DFT (r2SCAN) gives orthorhombic Li₂Al (space group Immm) a calculated energy band gap of 0.0 eV.
hybrid DFT (HSE06) gives Mg5S3Te2 (space group Immm) a calculated energy band gap of 1.0 eV.
r2SCAN+rVV10+SOC predicts that rhombohedral Ti₂Se₃ (space group R3̄m) (+2% uniaxial strain along [11-20]) has a calculated energy band gap of 0.0 eV.
hybrid DFT (HSE06) predicts that trigonal ordered Hf₀.₅Zr₀.₅S₀.₂₅Se₁.₇₅ (space group P3m1) (on the lattice of Hf2Ti2SSe7) (remark: doubtful) has a calculated energy band gap of 0.4 eV.
r2SCAN0 predicts that rhombohedral ordered Mg₀.₂₅Hg₀.₇₅Te (space group R3m) has a calculated energy band gap of 1.1 eV.
hybrid DFT (HSE06) predicts that orthorhombic AuRhGeS₄ (space group Imma) has a calculated energy band gap of 1.3 eV.
hybrid DFT (HSE06) gives Sc2Nb2Fe2SiGe3 (space group Cm) a calculated energy band gap of 0.0 eV.
hybrid DFT (HSE06) gives tetragonal Ti₅Li₃ (space group P4/mmm) a calculated energy band gap of 0.0 eV.